Fe2Ni9Zn (#123), neutral missing Ni atom (v_Ni) (site 4 of 4), calculated in a cell of 48 atoms / r²SCAN / density of states within about 0.4 eV of the Fermi level 0.617 states/eV per atom / spin polarisation near the Fermi level -50.47 % / net spin moment of the cell 45.74 μB / largest spin moment on one atom 3.201 μB
(110)-oriented MgY2Sc surface (#99), d_slab = 7.4 Å / SCAN+rVV10 (remark: doubtful: it includes the strain energy of another functional's geometry) / surface energy 1.15 J/m²
Ti2Se3 (#11) / PET-OMat-S (machine-learned potential) / lowest optical phonon at the zone centre (negative if imaginary) 93.02 cm⁻¹
CuAl3As2Se2 (#115), S-for-As substitution (S_As), substitution level 1/8 / r²SCAN / substitution energy 0.63 eV
(10-10)-oriented Hf4In2BN surface (#164), d_slab = 5.8 Å / HSE06 / density of states within about 0.2 eV of the Fermi level 0.541 states/eV per atom
TiF, Cl-for-F substitution (Cl_F) in a sheet, substitution level 1/18 / LDA / work function 4.52 eV
CuBiSF2 (#63) / r²SCAN+D3(BJ)+SOC / mean electron mass 0.67 electron masses
wurtzite InAs (#186), Si-for-As substitution (Si_As), 4.17% Si doping / r²SCAN / lattice constant a 4.306 Å / lattice constant c 7.084 Å / mean distance from the doped site to its 4 nearest neighbours 2.568 Å / change in volume per atom -0.205 %
GaIn2N3 (#9) / HSE06 / computed band gap 1.11 eV
In5P4Sb (I-4) / r²SCAN-L / computed band gap 0.61 eV
La2PdGa10, (101) film, about 13 Å thick (on the ordered crystal's own axes), with Ge for the outermost Ga / PBEsol / mean distance to the nearest neighbour 2.628 Å / height between the outermost atoms 12.55 Å / distance from a replaced site to the nearest atom of the rest of the film 2.507 Å
AgAl7 (Fm-3m), Cd substituting for Ag, 1 in 4 / rVV10 / substitution energy 0.47 eV
CsI2 (#12) / WC / computed band gap 1.87 eV
BaYAuTe3 (#63) / r²SCAN / onset of strong absorption (10 per μm) 2.440 eV / reflectance at 589 nm 32.20 % / refractive index at 589 nm 3.607 / extinction coefficient at 589 nm 0.240 / refractive index at 193 nm 1.727 / extinction coefficient at 193 nm 1.815
Rh3Ni (#221), Zn-for-Ni substitution (Zn_Ni), substitution level 1/8 / r²SCAN (remark: doubtful) / net spin moment of the cell 17.71 μB
(110)-oriented YAg2Al2 surface (#129), d_slab = 4.2 Å / r²SCAN / mean distance to the nearest neighbour 2.713 Å / distance between the film's outermost nuclei 2.793 Å / shortest distance between two atoms 2.593 Å
(010)-oriented V5Cu surface (#65), d_slab = 6.0 Å / HSE06 / computed band gap 0.00 eV
Co3Ga2Al (#123), neutral missing Co atom (v_Co) (next to 4 Al and 4 Ga), calculated in a cell of 24 atoms / r²SCAN (remark: doubtful) / density of states within about 0.4 eV of the Fermi level 0.345 states/eV per atom / spin polarisation near the Fermi level 6.56 % / net spin moment of the cell 1.752 μB / largest spin moment on one atom 0.962 μB
CdSnPSb (#24), In-for-Sn substitution (In_Sn), substitution level 1/8 / r²SCAN / substitution energy -0.09 eV
YWO4 (#65), neutral missing O atom (v_O) (3-fold site), 24-atom cell, chemical potentials of the pure elements / vdW-DF-C09 (remark: doubtful: it includes the strain energy of another functional's geometry) / defect formation energy 6.19 eV
YTaGe (#129), In-for-Ge substitution (In_Ge), substitution level 1/8 / PET-MAD-S 1.6 (machine-learned potential) / substitution energy 1.34 eV
CdHg5Se6 (#157) / Stillinger-Weber (force field) / bulk modulus 52 GPa
β-InSe (#194), Zn-for-Se substitution (Zn_Se), substitution level 1/16 / optB86b-vdW (remark: doubtful: it includes the strain energy of another functional's geometry) / substitution energy 2.57 eV
NiPdAuZn (Pmmm) / HISS (remark: doubtful: the cell isn't fully relaxed) / computed band gap 0.00 eV